First-principles data

DFT-r2SCAN predicts that the (010) surface of CsKAl6O4N4 (space group C222) (remark: may be polar) has a surface energy of 2.08 J/m². DFT-r2SCAN gives W24N47Br(011) (space group P1) (remark: perhaps lowered by a distortion) a surface energy of 1.47 J/m². DFT-r2SCAN predicts that Y2GaHf3N3(011) (space group Cmcm) has a surface energy of 1.87 J/m². DFT-r2SCAN gives LuSc2WRu4(111) (space group I4/mmm) a surface energy of 2.35 J/m². r2SCAN+U+rVV10 predicts that a (100)-oriented surface of Cu3O2(O2) (space group P-1) (remark: may be polar) has a surface energy of 1.20 J/m². DFT-r2SCAN gives the (01-15) surface of Y3HfN4 (space group R-3m) a surface energy of 1.62 J/m². DFT-r2SCAN gives Pt4ZnGa4Si3(221) (space group P-43m) a surface energy of 1.13 J/m². r2SCAN+rVV10 predicts that wurtzite Ge0.5Si0.5(10-10) has a surface energy of 1.28 J/m². DFT-r2SCAN predicts that CaNi6InN2(111) (space group Fm-3m) (spin polarization neglected) has a surface energy of 1.09 J/m². DFT-r2SCAN gives Ag2HgGeSeS3(11-1) (space group Cm) a surface energy of 0.32 J/m². DFT-r2SCAN gives MnSi2(10-1) (space group C2/m) (spin polarization neglected) a surface energy of 2.06 J/m². DFT-r2SCAN gives Sc7O6N2(001) (space group P-1) a surface energy of 1.46 J/m². DFT-r2SCAN predicts that C15 HfW2(210) has a surface energy of 3.41 J/m². r2SCAN+rVV10 gives Ge28Sb3(41-50) (space group R3m) (remark: perhaps lowered by a distortion) a surface energy of 1.17 J/m². DFT-r2SCAN predicts that the (001) surface of alpha-ZrSi (space group Pnma) has a surface energy of 1.89 J/m². DFT-r2SCAN gives the (001) surface of TlAg2Zn2(AsO4)3 (space group I41/acd) a surface energy of 0.74 J/m².